Calculated properties

* (11-20) trigonal Ga2AlPAs2 surface [No. 156], 8.0 Å slab: r2SCAN electron affinity 4.0 eV
* (11-20) hexagonal zinc telluride surface [No. 186], 8.7 Å slab: PBE+D3 electron affinity 3.0 eV; vs measured: ZnTe (cubic, F-43m): electron affinity = 3.5 eV
* Ga2NP [P3m1], C substituting for N, 1 in 9: PBEsol electronic density of states near the Fermi level (within about 0.4 eV) 0.101 states/eV per atom
* InLiO [P4/mmm], neutral O vacancy, under -1.5% of biaxial strain in the (001) plane (on the ordered crystal's own axes), 24-atom cell, from the pure elements: SCAN ΔE_f 2.0 eV
* (010) monoclinic TaNbP2 surface [No. 7], 14.1 Å slab: PBE electron affinity 4.1 eV
* (11-20) rhombohedral InAlO3 surface [No. 160], 9.8 Å slab: HSEsol electron affinity 4.0 eV
* (001) monoclinic TiGeSi surface [No. 13], 6.5 Å slab: r2SCAN electron work function 4.1 eV
* trigonal HfSn5C6 [No. 157]: PBEsol (remark: doubtful) reciprocal of the direction-averaged inverse hole effective mass 0.434 m_0